Crystal & Space group & expt. & Method & Result \\
\hline
spinel Sc$_{2}$MnS$_{4}$ & - & density = 3.03 g/cm³ (spinel) & r2SCAN & density 3.04 g/cm3; ΔE vs. competing phases -14 meV atom⁻¹; cohesive energy 5.20 eV per atom \\
ZnBa & Pm-3m & - & r2SCAN & density 4.96 g/cm3; ΔE vs. competing phases 31 meV atom⁻¹; cohesive energy 1.91 eV per atom; electronic density of states at the Fermi level N(E$_{F}$) 0.72 per eV per atom \\
V$_{2}$BC & Cmcm & - & r2SCAN & density 5.69 g/cm3; ΔE vs. competing phases 44 meV atom⁻¹; cohesive energy 6.51 eV per atom; electronic density of states at the Fermi level N(E$_{F}$) 0.49 per eV per atom \\
SrHfGeO5 & C2/c & - & r2SCAN+rVV10 & density 6.29 g/cm3; ΔE vs. competing phases -11 meV atom⁻¹; cohesive energy 6.43 eV per atom \\
Sr3Rh4Si4 & I-43m & - & r2SCAN & density 6.04 g/cm3; ΔE vs. competing phases 42 meV atom⁻¹; cohesive energy 5.02 eV per atom; electronic density of states at the Fermi level N(E$_{F}$) 0.39 per eV per atom \\
Ta$_{5}$As$_{4}$ & I4/m & - & r2SCAN+rVV10 & density 12.13 g/cm3; ΔE vs. competing phases 0 meV atom⁻¹; cohesive energy 6.60 eV per atom; electronic density of states at the Fermi level N(E$_{F}$) 0.29 per eV per atom \\
perovskite TiYO$_{3}$ & Pnma & - & r2SCAN+U & density 5.28 g/cm3; ΔE vs. competing phases -42 meV atom⁻¹ \\
Bi$_{4}$SrS$_{7}$ & Cm & - & r2SCAN+rVV10 & density 6.02 g/cm3; ΔE vs. competing phases 36 meV atom⁻¹; cohesive energy 3.57 eV per atom \\